V4Ni3 (P6/mmm) was studied in r2SCAN, where its density of states within about 0.2 eV of the Fermi energy equals 0.964 states/eV per atom, its VRH shear modulus G equals 135.2 GPa, its Young's modulus E in the Hill approximation equals 337.9 GPa, its c11 equals 439.3 GPa, its c12 equals 124.7 GPa and its c13 equals 121.3 GPa.

Within revTPSS, IrRu7 (Fm-3m) is found to have a density of states within about 0.2 eV of the Fermi energy of 0.992 states/eV per atom.

monoclinic Sc₂Au₂Ag₃ (C2/m) was studied in PBEsol, where its density of states within about 0.2 eV of the Fermi energy equals 0.356 states/eV per atom.

Within rev-vdW-DF2, MoGeO2 (P3m1) (on the lattice of MoSnO2) is found to have a density of states within about 0.2 eV of the Fermi energy of 0.456 states/eV per atom and an average band velocity magnitude at EF of 4.574 10⁵ m/s.

Within PBEsol, HfCuF6 (R-3m) (on the lattice of HfAgF6) is found to have a density of states within about 0.2 eV of the Fermi energy of 0.522 states/eV per atom, a spin polarization near the Fermi level of -100 % and a largest local magnetic moment (spin contribution) of 0.781 μB.

rhombohedral KCd₂Ge₂As₃ (R3̄m) was studied in vdW-DF-cx, where its density of states within about 0.2 eV of the Fermi energy equals 0.271 states/eV per atom.

Within PBEsol, MgAl3 (I4/mmm) (on the lattice of VAl3) is found to have a density of states within about 0.2 eV of the Fermi energy of 0.343 states/eV per atom, an average band velocity magnitude at EF of 12.72 10⁵ m/s, a VRH shear modulus G of 66.03 GPa, a Young's modulus E in the Hill approximation of 172.1 GPa, a c11 of 221.4 GPa and a c12 of 146.9 GPa.

monoclinic HfNiSi₃ (P2/m) (+0.8% (100) biaxial strain) was studied in vdW-DF-cx, where its density of states within about 0.2 eV of the Fermi energy equals 0.193 states/eV per atom.

Within r2SCAN, Cu3Ge (Pm-3m) (+2.25% shear strain between [001] and [110]) is found to have a density of states within about 0.2 eV of the Fermi energy of 0.296 states/eV per atom, an average band velocity magnitude at EF of 10.32 10⁵ m/s, a strain energy per atom of 1.376 meV atom⁻¹ and a shearing stress (τ) of 1.563 GPa.

trigonal Mn₃Fe₂Pd (P3m1) (in the Mn₃Fe₂Ni lattice) was studied in HSE06, where its density of states within about 0.2 eV of the Fermi energy equals 0.406 states/eV per atom, its spin polarization near the Fermi level equals -41.21 % and its largest local magnetic moment (spin contribution) equals 4.200 μB.

Within LDA, rhombohedral Hg₂STe (R3m) is found to have a density of states within about 0.2 eV of the Fermi energy of 0.094 states/eV per atom.

tetragonal Nb₃Ru (P4/mmm) was studied in v2-sregTM, where its density of states within about 0.2 eV of the Fermi energy equals 0.547 states/eV per atom and its average band velocity magnitude at EF equals 5.495 10⁵ m/s.

Within r2SCAN, tetragonal IrCu₈ (I4/mmm) is found to have a density of states within about 0.2 eV of the Fermi energy of 0.423 states/eV per atom.

orthorhombic Zr₂PdSi₂ (Immm) (uniaxial strain ε = +3% along [010]) was studied in optB88-vdW, where its density of states within about 0.2 eV of the Fermi energy equals 0.673 states/eV per atom.

A15 V3Au (Pm-3n) (+2% uniaxial strain along [110]) was studied in PBEsol, where its density of states within about 0.2 eV of the Fermi energy equals 1.742 states/eV per atom, its strain energy per atom equals 2.634 meV atom⁻¹ and its tension-positive uniaxial stress equals 3.251 GPa.

tetragonal FePt₃Cd₂ (P4/mmm) was studied in PBEsol, where its density of states within about 0.2 eV of the Fermi energy equals 0.543 states/eV per atom, its spin polarization near the Fermi level equals -44.85 %, its VRH shear modulus G equals 63.58 GPa, its Young's modulus E in the Hill approximation equals 170.9 GPa, its c11 equals 272.9 GPa and its c12 equals 110.7 GPa.

Within LAK, orthorhombic Ag₇Al (Pmmm) is found to have a density of states within about 0.2 eV of the Fermi energy of 0.278 states/eV per atom.

Within r2SCAN, tetragonal Ca₅Ga₄Pb (P4/mmm) is found to have a density of states within about 0.2 eV of the Fermi energy of 0.388 states/eV per atom.

Within optB88-vdW, tetragonal Sr₂Pt₄SnGeSi₂ (P4̄m2) (at p = 4 GPa) is found to have a density of states within about 0.2 eV of the Fermi energy of 0.416 states/eV per atom.

A freestanding sheet of MoReSe₄ (uniaxially strained by +1% along a shortest lattice vector) was studied in PBEsol, where its density of states within about 0.2 eV of the Fermi energy equals 0.456 states/eV per atom, its strain energy per atom equals 0.943 meV atom⁻¹ and its uniaxial membrane stress (negative in compression) equals 0.922 N/m.

Within HSE06, monoclinic ZrCrSe₄ (P2/m) is found to have a density of states within about 0.2 eV of the Fermi energy of 0.308 states/eV per atom, a spin polarization near the Fermi level of 38.00 % and a largest local magnetic moment (spin contribution) of 3.083 μB.

tetragonal V₃Pd₂Pt (P4/mmm) (uniaxial strain ε = +1.6% along [110]) was studied in r2SCAN, where its density of states within about 0.2 eV of the Fermi energy equals 0.808 states/eV per atom, its strain energy per atom equals 1.870 meV atom⁻¹ and its tension-positive uniaxial stress equals 2.681 GPa.

hexagonal Y₃CuAg₂Al₃ (P6̄2m) was studied in PBEsol, where its density of states within about 0.2 eV of the Fermi energy equals 0.543 states/eV per atom.

Within r2SCAN, MnIr3Al2 (P-3m1) is found to have a density of states within about 0.2 eV of the Fermi energy of 0.325 states/eV per atom, a spin polarization near the Fermi level of 62.83 % and a largest local magnetic moment (spin contribution) of 3.684 μB.